Computed values

With PW91, we obtain for Mg-site Cd in MgZnSnGeO6 (space group R3, #146) (sublattice concentration 1/4) (remark: doubtful: it includes the strain energy of another functional's geometry) a substitution energy E_sub of 3.73 eV.

With vdW-DF-C09, we obtain for Nb-site Zr (8-fold site) in Nb2W2Mo (space group Cm, #8) (25% Zr-doped) an electronic DOS in a window of about ±0.4 eV centered on the Fermi energy of 0.701 states/eV per atom.

With PBE, we obtain for the (010) surface plane of K2AgTaS4 (space group Fddd, #70) (thickness t = 6.8 Å) a surface formation energy of 0.15 J/m2.

With PBE0, we obtain for S-site P (next to 3 Ga) in InGaS2 (space group P-6m2, #187) (6.25% P-doped) (remark: doubtful) a total spin magnetic moment of the cell of 0.500 Bohr magnetons and a maximum spin magnetic moment on a single atom of 0.134 Bohr magnetons.